Within optB88-vdW//rev-vdW-DF2, the dissociation of adsorbed Al(N(CH3)2)Cl2 into adsorbed AlCl2 and adsorbed N(CH3)2 on Al/Ir-terminated IrAl(110) (remark: this method puts whole depositions too far uphill) is found to have a reaction energy relative to isolated adsorbed species, without coadsorbate interactions of 0.47 eV.
A surface Al atom (bonded to 7 Al, and to Cl and Mo of the adsorbate; 0.3 Å above the adsorbate-free surface's top heavy atom) beside the adsorbed product of the step MoCl5 → MoCl4* + Cl* on bare Al(111) (coverage 0.91 per nm²) was studied in PBEsol ΔSCF on r2SCAN+rVV10 geometries (remark: its lab check passed, but had no case like this; the product may have lower forms), where its Al 2p3/2 core-electron binding energy (CEBE) from EF on a scale anchored to one measured line equals 73.19 eV and its Al 2p3/2 binding energy shift relative to the substrate peak equals 0.55 eV.
Within RPBE on r2SCAN+rVV10 geometries, the WN(0001)/w-AlN(0001)/WN(0001) junction in short circuit with W termination of both electrodes (thickness = 8 cation planes, misfit strain applied to the NiAs-type WN electrodes, abrupt interfaces and a single domain assumed) (remark: the same calculation in r2SCAN+rVV10 missed its lab check; includes any change in the interface's bonding) is found to have a ferroelectric modulation of the electron barrier height (polarisation away from minus towards the electrode) of -0.73 eV.
An In atom (with a share of the trapped electrons; neighbours O at 2.19, 2.22, 2.25 and 2.42 Å; nearest metal In at 2.93 Å; 1.65 Å from the defect) at an O vacancy (charge 0; the missing O was bonded to 2 In and 1 Zn; nearest metals In at 1.6 Å, In at 1.7 Å, Zn at 2.2 Å, Ga at 3.2 Å and Zn at 3.3 Å) in low-density amorphous structure of InGaZnO4 at 5.24 grams per cubic centimetre was studied in LAK on r2SCAN geometries (remark: such values missed their lab check, which had only other elements; a learned potential made the glass), where its ¹¹⁵In quadrupolar coupling constant C_Q equals 319 MHz and its asymmetry parameter η of the electric field gradient tensor equals 0.87.